DFT results

With r2SCAN, we obtain for Mg substituting for Ga at an IDB*-type inversion domain boundary on (10-10) in gallium(III) nitride [P63mc] (defect charge of -1) a Bader charge of Mg at the site nearest the fault plane of 1.70 e, a nearest-neighbour distance of Mg at the site closest to the fault plane of 2.013 angstrom, a Q_Bader(Mg), far from the fault of 1.70 e and a Mg nearest-neighbour distance far from the fault plane of 2.031 angstrom.
Calculations on the reaction HCOOH* + Cl* → HCOO* + HCl* on Mo(110) with rev-vdW-DF2 yield an O-H separation at the saddle point for the dissociating bond of 1.63 angstrom, a d_TS(H-Cl), forming bond of 1.40 angstrom, a ν_imag of the transition state (magnitude, slab frozen) of 153 cm⁻¹, a Bader charge on the adsorbate in the transition state (net) of -1.39 e and a ZPE correction to the forward barrier of -0.14 eV.
With r2SCAN, we obtain for a Zn atom (bonded to 5 O; 2.51 Å from the defect) at interstitial H (charge -1; as a hydroxyl; nearest metals Zn at 2.5 Å, Ga at 2.5 Å, Ga at 2.6 Å, Ga at 2.8 Å and Ga at 3.2 Å) in amorphous oxide with a metal composition of In:Ga:Zn = 2:3:1 (remark: not checked against measurements; a learned potential made the glass; metals trap two of the electrons, and in HSE06 such forms are almost never as stable as charge +1; without the cell's charged background, about 0.2 eV higher per unit of positive charge; with the core hole its sign may differ) a Zn 1s binding energy shift without final-state effects, relative to the Zn average in the defect-free film of -0.11 eV and a change in the atom's initial-state Zn 1s binding energy on introducing the defect of 0.35 eV.
With optB88-vdW//rev-vdW-DF2, we obtain for CO adsorbed on the Ir(111) surface with 3.9 preadsorbed CO per nm² (lateral cell area: 1.03 nm²) (remark: the same calculation in rev-vdW-DF2 missed its lab check on clean surfaces) an adsorbate binding energy (negative = attractive) of -1.88 eV and a ΔΔE_ads vs. clean surface (positive = weaker binding) of 0.25 eV.
Calculations on a H–Ag defect pair (H_i–Ag_Si) in elemental silicon (net magnetization 1 μB (q = +1), 2 μB (q = 0)) with HISS (remark: the spin is unsure; such values missed their lab check) yield a free-to-bound emission linewidth at 0 K (electron capture in charge state +1) of 0.10 eV and a spectral width of the emission at T = 0 K (h⁺ capture, initial q = 0) of 0.10 eV.
With HSE06 ΔSCF on r2SCAN+rVV10 geometries, we obtain for an O atom (in C9H17HfN2O3; bonded to 2 O) of the adsorbed product of the step O-Hf(C5H5)(NMe2)2* + O3 → O-Hf(C5H5)(NMe2)(NMeCH2-OOOH)* (earlier: HfCp(NMe2)3 binds at O-H and loses NMe2 as HNMe2) on α-cristobalite SiO2 (101) with silanol number α_OH = 4.9 nm⁻² (single silanols) (0.61 nm⁻² coverage) (remark: its lab check passed, but had no case like this; the product may have lower forms; less sure, as electrons probably drifted into a level that the hole pulls down) an O 1s core ionization energy (relative to the vacuum level of the surface with no adsorbate, calibrated using one experimental peak) of 540.86 eV and an O 1s relative binding energy (substrate line set to zero) of 2.91 eV.
Calculations on ScAl2 [Fd-3m] with RPBE (remark: not checked against measurements) yield an unbound Schottky defect formation energy per f.u. of 4.62 eV, an exchange antisite (A_B + B_A) formation energy, defects far apart of 2.75 eV, an aluminum vacancy-interstitial pair formation energy, defects far apart of 4.98 eV and a scandium vacancy-interstitial pair formation energy, defects far apart of 7.01 eV.
Calculations on the reaction O-H* + Ru(EtCp)(dmpd) → O-Ru(EtCp)* + Hdmpd (Ru(EtCp)(dmpd) = (2,4-dimethylpentadienyl)(ethylcyclopentadienyl)ruthenium) on a-Al2O3 (7.2 OH/nm²) (1.11 nm² supercell, gas pressure 10 Pa) with transition-state theory on HSE06-D3(BJ)//r2SCAN+rVV10 (remark: r2SCAN+rVV10 missed its lab check on sticking probabilities; crowded by its periodic images; one patch of a glass that a learned potential made; the slab has a lower form) yield a log₁₀ of the net reaction rate per surface site (s⁻¹) at 150 °C, side reactions ignored of -5.4, a log₁₀ of the net reaction rate per surface site (s⁻¹) at 250 °C, side reactions ignored of -4.2, a log₁₀ of the net reaction rate per surface site (s⁻¹) at 350 °C, side reactions ignored of -3.9 and a log₁₀ of the net reaction rate per surface site (s⁻¹) at 450 °C, side reactions ignored of -3.7.
Calculations on tin monophosphide [I4mm] (r2SCAN-relaxed structure) with r2SCAN + SOC + Boltzmann transport with a constant mean free path (remark: the same calculation in r2SCAN missed its lab check; so anisotropic that a polycrystal's value can lie far from the mean) yield a 295 K Hall concentration (unsigned, from the mean Hall coefficient) of 2.14 ×10²² cm⁻³ and a μ_H/λ at 295 K (mean free path λ in nm) of 2.31 cm² V⁻¹ s⁻¹.
With RPBE//rev-vdW-DF2, we obtain for the reaction Co(iPr-amd)* → Co(CH3CH(CH2)NC(CH3)NCH(CH3)CH3)* + H* on Co/Si-terminated CoSi(100) (iPr-amd: N,N'-diisopropylacetamidinate) a barrier height from the adsorbed reactant to the transition state of 1.15 eV.
Calculations on the reaction Si-O + H2 → Si-H + H-O of one molecule with one Si-O bond in organosilicate glass (SiCOH) with CH3/Si = 2/3 (Si27C18O45H54 model) (one typical bond, r = 1.61 Å, θ(Si–O–Si) = 145°, nearest neighbors of attacked Si: 4 O, of leaving O: 2 Si) with transition-state theory on r2SCAN+rVV10 (remark: not checked against measurements; the glass is a bond-switching model; no tunnelling or back reaction) yield a log10 prefactor (s⁻¹, incl. ZPE term, 25 °C) of 8.9, a log10(k/s⁻¹) at 400 °C, with the molecule already next to the bond of -11.7, a decadic logarithm of the rate in s⁻¹, normalised per bond, with the dissolved molecules in equilibrium with 1 bar of gas at 400 °C of -14.1, a log10 prefactor (s⁻¹, incl. ZPE term, 400 °C) of 9.0, a log10(k/s⁻¹) at 900 °C, with the molecule already next to the bond of -3.0 and a decadic logarithm of the rate in s⁻¹, normalised per bond, with the dissolved molecules in equilibrium with 1 bar of gas at 900 °C of -5.3.
With optB88-vdW//r2SCAN+rVV10, we obtain for the reaction HfCl4 → HfCl3* + Cl* at a full inhibitor layer of 2,2,6,6-tetramethyl-3,5-heptanedione (enol) (bound by Hthd + OH* → C11H19O2* + H2O; 1.7 per nm²) on amorphous HfO2 with 6.7 OH per nm² (1.19 nm² cell) (remark: not checked against measurements; in the adsorbed product the ligand only bridges to the surface; one patch of a glass that a learned potential made) an E(adsorbed products) − E(separated reactants) of -0.88 eV.